| Formula | Symmetry | Case | Theory | Calculated bandgap energy [eV] | lab value |
|---|---|---|---|---|---|
| Ti4TaRu3Al2 | P4mm | - | HSE06 | 0.00 | - |
| Al1 Ga2 Ta1(1 0 0) | I4/mmm | 15.2 Å thick film | HSE03 | 0.00 | - |
| La2Y3 | R-3m | (11-20) surface, 7.2 Å film | HSE06 | 0.00 | - |
| Sc2InN3 | C2/c | (010) surface, 14.4 Å film | HSE06 | 1.41 | - |
| BaHAt | P4/nmm | - | HSEsol | 3.41 | - |
| Bi1 Ga2 Hf3 Ni4 Sb1 Zr1 | C2 | - | HSE06 | 0.60 | - |
| C1 Si4(11-20) | R-3m | 5.2 Å thick film | AM05 | 0.00 | Si0.8C0.2 (alloy, amorphous): band gap = 2.0 eV (film, plasma-deposited from SiH4 and C2H4) |
| Ba5 Mg1 Sr4(1 0 1) | P4/mmm | 17.2 Å thick film | HSE06 | 0.00 | - |